Computed values

At the r2SCAN level, monoclinic zinc phosphorus trisulfide (C2/m) shows an average effective mass of holes with the r²SCAN functional of 0.76 mₑ, an electron density-of-states effective mass of 0.37 mₑ, an effective electron mass m<sub>n</sub>* in the direction of lowest mass of 0.26 mₑ, a heaviest principal electron mass of 0.84 mₑ, a splitting between the lowest and next conduction bands at the conduction band minimum of 1.15 eV and a hole density-of-states effective mass of 1.65 mₑ.
According to a calculation of effective masses (r²SCAN on HSE06's structure, without spin-orbit coupling), rhombohedral Ba<sub>4</sub>Hf<sub>3</sub>PoO<sub>12</sub> (R-3) has an average effective mass of holes with the r²SCAN functional of 1.50 mₑ, an electron density-of-states effective mass of 2.34 mₑ, an effective electron mass m<sub>n</sub>* in the direction of lowest mass of 1.05 mₑ, a heaviest principal electron mass of 19.53 mₑ, a splitting between the lowest and next conduction bands at the conduction band minimum of 0.08 eV and a hole density-of-states effective mass of 1.29 mₑ.
At the a calculation of effective masses (r²SCAN on HSE06's structure, without spin-orbit coupling) level, tetragonal Cs<sub>2</sub>CdO<sub>2</sub> (I4/mmm) shows an average effective mass of holes with the r²SCAN functional of 2.16 mₑ, an electron density-of-states effective mass of 0.80 mₑ, an effective electron mass m<sub>n</sub>* in the direction of lowest mass of 0.37 mₑ, a heaviest principal electron mass of 1.29 mₑ, a splitting between the lowest and next conduction bands at the conduction band minimum of 1.93 eV and a hole density-of-states effective mass of 6.03 mₑ.
According to a calculation of effective masses (r²SCAN on HSE06's structure, without spin-orbit coupling), orthorhombic LiZn<sub>2</sub>GaO<sub>4</sub> (Pmn2<sub>1</sub>) has an average effective mass of holes with the r²SCAN functional of 2.23 mₑ, an electron density-of-states effective mass of 0.31 mₑ, an effective electron mass m<sub>n</sub>* in the direction of lowest mass of 0.31 mₑ, a heaviest principal electron mass of 0.32 mₑ, a splitting between the lowest and next conduction bands at the conduction band minimum of 4.08 eV and a hole density-of-states effective mass of 2.64 mₑ.
At the a calculation of effective masses (r²SCAN on HSE06's structure, without spin-orbit coupling) level, orthorhombic Cd<sub>2</sub>TiO<sub>4</sub> (Pbam) shows an average effective mass of holes with the r²SCAN functional of 1.26 mₑ, an electron density-of-states effective mass of 0.35 mₑ, an effective electron mass m<sub>n</sub>* in the direction of lowest mass of 0.30 mₑ, a heaviest principal electron mass of 0.46 mₑ, a splitting between the lowest and next conduction bands at the conduction band minimum of 0.77 eV and a hole density-of-states effective mass of 1.42 mₑ.
According to a calculation of effective masses (r²SCAN on HSE06's structure, without spin-orbit coupling), rhombohedral MgSn<sub>2</sub>WO<sub>6</sub> (R3m) has an average effective mass of holes with the r²SCAN functional of 0.92 mₑ, an electron density-of-states effective mass of 3.23 mₑ, an effective electron mass m<sub>n</sub>* in the direction of lowest mass of 1.62 mₑ, a heaviest principal electron mass of 2.20 mₑ, a splitting between the lowest and next conduction bands at the conduction band minimum of 0.00 eV and a hole density-of-states effective mass of 3.02 mₑ.
According to a calculation of effective masses (r²SCAN on HSE06's structure, without spin-orbit coupling), Na3AgS2 (Ibam) has an average effective mass of holes with the r²SCAN functional of 1.62 mₑ, an electron density-of-states effective mass of 0.41 mₑ, an effective electron mass m<sub>n</sub>* in the direction of lowest mass of 0.37 mₑ, a heaviest principal electron mass of 0.48 mₑ, a splitting between the lowest and next conduction bands at the conduction band minimum of 0.77 eV and a hole density-of-states effective mass of 2.65 mₑ.
At the a calculation of effective masses (r²SCAN on HSE06's structure, without spin-orbit coupling) level, tetragonal lithium gallium oxide (I-42d) shows an average effective mass of holes with the r²SCAN functional of 2.32 mₑ, an electron density-of-states effective mass of 0.41 mₑ, an effective electron mass m<sub>n</sub>* in the direction of lowest mass of 0.39 mₑ, a heaviest principal electron mass of 0.44 mₑ, a splitting between the lowest and next conduction bands at the conduction band minimum of 3.10 eV and a hole density-of-states effective mass of 6.63 mₑ.
According to a calculation of effective masses (r²SCAN on HSE06's structure, without spin-orbit coupling), tetragonal barium orthotitanate (I4/mmm) has an average effective mass of holes with the r²SCAN functional of 1.45 mₑ, an electron density-of-states effective mass of 2.03 mₑ, an effective electron mass m<sub>n</sub>* in the direction of lowest mass of 0.49 mₑ, a splitting between the lowest and next conduction bands at the conduction band minimum of 0.97 eV, a hole density-of-states effective mass of 3.66 mₑ and a smallest principal effective mass of holes of 1.00 mₑ.
According to a calculation of effective masses (r²SCAN on HSE06's structure, without spin-orbit coupling), tetragonal Ba<sub>2</sub>HgWO<sub>6</sub> (I4/m) has an average effective mass of holes with the r²SCAN functional of 0.86 mₑ, an electron density-of-states effective mass of 0.61 mₑ, an effective electron mass m<sub>n</sub>* in the direction of lowest mass of 0.38 mₑ, a heaviest principal electron mass of 0.43 mₑ, a splitting between the lowest and next conduction bands at the conduction band minimum of 1.01 eV and a hole density-of-states effective mass of 5.06 mₑ.
According to a calculation of effective masses (r²SCAN on HSE06's structure, without spin-orbit coupling), orthorhombic ordered Ga<sub>0.5</sub>Al<sub>0.5</sub>N (Pmn2<sub>1</sub>) has an average effective mass of holes with the r²SCAN functional of 0.87 mₑ, an electron density-of-states effective mass of 0.25 mₑ, an effective electron mass m<sub>n</sub>* in the direction of lowest mass of 0.25 mₑ, a heaviest principal electron mass of 0.27 mₑ, a splitting between the lowest and next conduction bands at the conduction band minimum of 0.46 eV and a hole density-of-states effective mass of 1.71 mₑ.
At the a calculation of effective masses (r²SCAN on HSE06's structure, without spin-orbit coupling) level, scheelite-type PWO (I4<sub>1</sub>/a) shows an average effective mass of holes with the r²SCAN functional of 1.73 mₑ, an electron density-of-states effective mass of 4.24 mₑ, an effective electron mass m<sub>n</sub>* in the direction of lowest mass of 0.77 mₑ, a heaviest principal electron mass of 13.36 mₑ, a splitting between the lowest and next conduction bands at the conduction band minimum of 0.57 eV and a hole density-of-states effective mass of 5.07 mₑ.
At the a calculation of effective masses (r²SCAN on HSE06's structure, without spin-orbit coupling) level, tetragonal PTO shows an average effective mass of holes with the r²SCAN functional of 0.61 mₑ, an electron density-of-states effective mass of 3.34 mₑ, an effective electron mass m<sub>n</sub>* in the direction of lowest mass of 0.75 mₑ, a splitting between the lowest and next conduction bands at the conduction band minimum of 0.88 eV, a hole density-of-states effective mass of 1.01 mₑ and a smallest principal effective mass of holes of 0.51 mₑ.
According to a calculation of effective masses (r²SCAN on HSE06's structure, without spin-orbit coupling), cubic KSrBiZrO<sub>6</sub> (F-43m) has an average effective mass of holes with the r²SCAN functional of 2.05 mₑ, an electron density-of-states effective mass of 0.75 mₑ, an effective electron mass m<sub>n</sub>* in the direction of lowest mass of 0.37 mₑ, a heaviest principal electron mass of 0.37 mₑ, a splitting between the lowest and next conduction bands at the conduction band minimum of 3.44 eV and a hole density-of-states effective mass of 7.06 mₑ.
According to a calculation of effective masses (r²SCAN on HSE06's structure, without spin-orbit coupling), RaPoO3 (R3c) has an average effective mass of holes with the r²SCAN functional of 0.78 mₑ, an electron density-of-states effective mass of 1.59 mₑ, an effective electron mass m<sub>n</sub>* in the direction of lowest mass of 0.55 mₑ, a heaviest principal electron mass of 0.75 mₑ, a splitting between the lowest and next conduction bands at the conduction band minimum of 0.04 eV and a hole density-of-states effective mass of 0.76 mₑ.